First-principles data

compound, case, method, remark, result
hydroxyl-covered β-Ga₂O₃(010) slab with 5.8 terminal and 5.8 bridging OH per nm² of surface, "surface Ga atom (bonded to 5 O, and to O of the adsorbate; 1.7 Å below the adsorbate-free surface's top heavy atom) beside the adsorbed product of the step O-Sn(NMe2)3* + H2O → O-Sn(NMe2)2(OH)* + HNMe2 (earlier: Sn(NMe2)4 binds at O-H and loses NMe2 as HNMe2), coverage 0.73 per nm²", r2SCAN ΔSCF on r2SCAN+rVV10 geometries, "its lab check passed, but had no case like this; the product may have lower forms", Ga 2p3/2 chemical shift referenced to the substrate's own Ga 2p3/2 line -0.10 eV; Ga 2p3/2 initial-state shift vs. the substrate line -0.32 eV; Ga 2p3/2 core-level shift from the substrate line (final-state part only) 0.22 eV
"GaN(10-10), with one F on each top Ga and one H on each top N", "surface Ga atom (bonded to 3 N, and to Cl of the adsorbate; 1.6 Å below the adsorbate-free surface's top heavy atom) beside reacted SiMe3Cl (split into C3H9FSi (with F from the slab, with no bond to the surface) and Cl (on Ga)), coverage 1.01 per nm²", r2SCAN ΔSCF on r2SCAN+rVV10 geometries, "its lab check passed, but had no case like this; other products may be lower", Ga 2p3/2 chemical shift referenced to the substrate's own Ga 2p3/2 line 0.34 eV; Ga 2p3/2 initial-state shift vs. the substrate line 0.06 eV; Ga 2p3/2 core-level shift from the substrate line (final-state part only) 0.28 eV
OH-terminated bixbyite In₂O₃(111) with a bridging OH density of 3.4 nm⁻², "Ga atom (in C4H10Ga; bonded to 2 C, and to 2 O of the surface) of the adsorbed product of the step O-H* + GaEt3 → O-GaEt2* + C2H6, coverage 0.56 per nm²", r2SCAN ΔSCF on r2SCAN+rVV10 geometries, not checked against measurements; the product may have lower forms, Ga 2p3/2 BE shift relative to Ga with 3 C neighbors in free GaEt3 molecules -1.85 eV; initial-state part of the Ga 2p3/2 shift (relative to Ga bonded to 3 C in gaseous GaEt3) -0.97 eV; final-state (screening) part of the Ga 2p3/2 shift (relative to Ga bonded to 3 C in gaseous GaEt3) -0.88 eV
bare anatase-phase TiO₂ (101) substrate, "Ga atom (bonded to 3 C, and to O of the surface) of intact adsorbed GaEt3, coverage 0.86 per nm²", PBEsol ΔSCF on r2SCAN+rVV10 geometries, not checked against measurements, Ga 2p3/2 BE shift relative to Ga with 3 C neighbors in free GaEt3 molecules -1.53 eV
(101) surface of α-cristobalite SiO₂ with a single-silanol density of 4.9 nm⁻², "Ga atom (in C2H6GaO3; bonded to O and C, and to 2 O of the surface) of the adsorbed product of the step O-GaMe2* + O3 → O-GaMe(OOOMe)* (earlier: GaMe3 binds at O-H and loses Me as CH4), coverage 0.61 per nm²", PBEsol ΔSCF on r2SCAN+rVV10 geometries, not checked against measurements; the product may have lower forms, Ga 2p3/2 binding energy minus that of Ga bonded to 3 C in gaseous trimethylgallium 0.23 eV